Simulation summary

bare (100) face of MgO, surface Mg atom (bonded to 5 O, and to N of the adsorbate; 0.2 Å above the adsorbate-free surface's top heavy atom; one of 3 alike) beside intact adsorbed ZrCp(NMe2)3, adsorption density 0.71 nm⁻² by PBEsol ΔSCF on r²SCAN+rVV10 geometries (remark: its lab check passed, but had no case like this; a bond of the surface opens) => core-level Mg 2p3/2 binding-energy shift (relative to the substrate's own line) 0.44 eV